First-principles data

1. hexagonal boron bromide [P6_3/m], at 1 gigapascals: HSE06+D3 computed band gap 4.86 eV
2. trigonal HfV2Rh9 [P-3m1]: LDA density of states within about 0.4 eV of the Fermi level 0.756 states/eV per atom